DFT results

[r2SCAN] hexagonal Ga3Pd2RuSc3 (P-62m, no. 189): mean Bader basin volume (Sc) = 10.8 Å³, mean Bader basin volume (Ru) = 20.6 Å³, mean Bader basin volume (Pd) = 23.1 Å³, mean Bader basin volume (Ga) = 17.4 Å³
[r2SCAN] tetragonal Al4ZnNi2Hf (I4/mmm, no. 139): mean Bader basin volume (Hf) = 15.9 Å³, mean Bader basin volume (Ni) = 20.1 Å³, mean Bader basin volume (Zn) = 17.3 Å³, mean Bader basin volume (Al) = 10.0 Å³
[r2SCAN] orthorhombic Zr5Ge2Si2 (Cmce, no. 64): mean Bader basin volume (Zr) = 15.4 Å³, mean Bader basin volume (Ge) = 26.1 Å³, mean Bader basin volume (Si) = 22.1 Å³
[r²SCAN+rVV10] CoNb2Se4S2 (C2/m): mean Bader basin volume (Co) = 12.5 Å³, mean Bader basin volume (Nb) = 12.7 Å³, mean Bader basin volume (Se) = 25.6 Å³, mean Bader basin volume (S) = 22.9 Å³
[r2SCAN] rhombohedral Ti4C3 (R-3m, no. 166): mean Bader basin volume (Ti) = 10.5 Å³, mean Bader basin volume (C) = 13.0 Å³
[r2SCAN] tetragonal RuFe3Hf4 (P4/mmm, no. 123): mean Bader basin volume (Hf) = 13.6 Å³, mean Bader basin volume (Fe) = 17.1 Å³, mean Bader basin volume (Ru) = 20.6 Å³
[r2SCAN] Pd4InSn12 (Im-3): mean Bader basin volume (Pd) = 21.8 Å³, mean Bader basin volume (In) = 27.6 Å³, mean Bader basin volume (Sn) = 26.0 Å³
[r²SCAN+rVV10] orthorhombic RbGe3As3 (Pnma, no. 62): mean Bader basin volume (Rb) = 28.8 Å³, mean Bader basin volume (Ge) = 21.1 Å³, mean Bader basin volume (As) = 30.2 Å³